We ran harmonic transition-state theory on optB88-vdW//rev-vdW-DF2 on the reaction cod* + O* → cyclo[CCH2CH2CHCHCH2CH2CH]* + OH* on Ru(0001) (cod: 1,5-cyclooctadiene) (remark: the same calculation in rev-vdW-DF2 missed its lab check on barriers) and found that its log10 of the forward rate constant in s⁻¹ at 200 °C, per site at unit coverages is 0.7, its log10 of the forward rate constant in s⁻¹ at 300 °C, per site at unit coverages is 2.9, its log10 of the forward rate constant in s⁻¹ at 400 °C, per site at unit coverages is 4.5 and its lg(k_rev/s⁻¹) at 300 °C, site-normalised, unit coverages is 5.1.

When NH₃(ads) → NH₂(ads) + H(ads) on Mo(110) at a PhEt precoverage of 1.1 nm⁻² (1.75 nm² cell, PhEt: ethylbenzene) is calculated with harmonic transition-state theory on rev-vdW-DF2 (remark: this method missed its lab check on clean surfaces' barriers), the log10 k_fwd (s⁻¹) at 200 °C is 5.8, the log10 k_fwd (s⁻¹) at 300 °C is 6.9, the log10 k_fwd (s⁻¹) at 400 °C is 7.7 and the lg(k_rev/s⁻¹) at 300 °C, site-normalised, unit coverages is -0.9.